Simulation summary

r2SCAN+rVV10 predicts that rhombohedral Al2ScYO6 (space group R3) has an elastic constant C44 of 89.90 GPa, a max. Γ phonon freq. (computed cell) of 739.7 cm⁻¹, an alloy formation enthalpy from the R3 parent compounds YAl3O6 and YSc3O6 of 69.70 meV atom⁻¹, a Poisson's ratio (Voigt–Reuss–Hill average) of 0.290, a polycrystalline longitudinal sound velocity of 8.481 km s⁻¹ and a transverse acoustic velocity v_T in polycrystalline form of 4.610 km s⁻¹. HSE03 predicts that SnGe2SiO8 (space group P-1) (remark: doubtful: it includes the strain energy of another functional's geometry) has an alloy formation enthalpy from the C2/m parent compounds Ge3SiO8 and Sn3SiO8 of 30.05 meV atom⁻¹. PBE predicts that rhombohedral SnGe3 (space group R3m) has a DOS within ~0.2 eV of E_F of 0.076 states/eV per atom. LDA gives monoclinic GaAlIn3Sc3N8 (space group Cm) a mean Sc–neighbor distance (6 nearest neighbors) of 2.215 angstrom. r2SCAN+rVV10 gives 2H-molybdenum ditelluride (space group P6_3/mmc) an electron band mass of 0.51 m_e. PBE gives orthorhombic ZnBa2S3 (space group Pnma) a formation energy per atom of -1.66 eV/atom. WC gives rock-salt zirconium nitride (space group Fm-3m) a DOS within ~0.2 eV of E_F of 0.317 states/eV per atom and an average v_F of 10.69 10⁵ m/s. r2SCAN gives tetragonal zirconium oxysulfide an a-axis lattice constant of 3.601 angstrom and a lattice parameter c of 6.376 angstrom. PBEsol gives orthorhombic MoCrW2O12 (space group Pmm2) a volume of 13.6 Å3/atom. PBE predicts that the point defect La(i)^× in tetragonal lanthanum oxyfluoride (24-atom supercell, referenced to the pure elements) (remark: doubtful: it includes the strain energy of another functional's geometry) has a formation enthalpy of 5.68 eV. SevenNet-0+D3(BJ) (machine-learned potential) gives the point defect Ti(La)^× (9-fold site) in rhombohedral Ti3La4O12 (space group R-3) (38-atom supercell, referenced to the pure elements) a formation enthalpy of 3.12 eV. PBE gives the point defect Pb(In) in rhombohedral GaInS3 (space group R3c) (substitution level 1/6) (remark: doubtful) a M_tot per cell of 0.250 Bohr magnetons and a maximum local spin moment of 0.032 Bohr magnetons. r2SCAN+D3(BJ) predicts that the point defect Ta(Mo) (site 4 of 4) in trigonal Mo4S5Te3 (space group P3m1) (substitution level 1/16) has a substitutional energy of -0.01 eV. PBE gives the point defect In(Si) (site 1 of 2) in tetragonal ZrHfSi2O8 (space group I-4) (substitution level 1/4) a substitutional energy of 6.13 eV. PBE predicts that the point defect H(i)^× in orthorhombic Sn3TiO8 (space group Cmmm) (24-atom supercell) has a calculated largest gap near E_F of 1.475 eV and a calculated highest occupied to lowest unoccupied eigenvalue gap of 0.000 eV. PBE gives the point defect Zn(N)^× (site 5 of 6) in monoclinic Al6ZnSiN8 (space group Pm) (32-atom supercell, referenced to the pure elements) a formation enthalpy of 9.44 eV. PET-OMat-S (machine-learned potential) gives the cubic aluminum antimonide (110) surface (space group F-43m) (19.6 Å thick film) a surface energy of 0.54 J/m^2. PET-OMat-S (machine-learned potential) gives rhombohedral WSiC2 (space group R3m) a formation energy per atom of 0.27 eV/atom. PBE predicts that the point defect Ti(Ta) in rhombohedral TaVC2 (space group R-3m) (substitution level 1/7) has a DOS within ~0.4 eV of E_F of 0.432 states/eV per atom. PBEsol predicts that B1 yttrium bismuthide has a volume of 30.3 Å3/atom. LDA predicts that the ilmenite nickel(II) titanate (0001) surface (9.0 Å thick film) has a calculated band-gap energy of 0.00 eV. PBEsol gives the point defect V(S)^× (next to 1 Ta and 2 W) in a sheet of MoWTaS6 (27-atom supercell) an E_vac − E_F of 5.76 eV. LDA predicts that the point defect V(O)^× (next to 1 Ge) in tetragonal Zr2GeSiO8 (space group I-4) (24-atom supercell) has a calculated largest gap near E_F of 2.726 eV and a calculated highest occupied to lowest unoccupied eigenvalue gap of 2.726 eV. LDA gives the trigonal Al2CS (11-20) surface (space group P3m1) (5.2 Å thick film) a VBM depth below vacuum of 4.78 eV.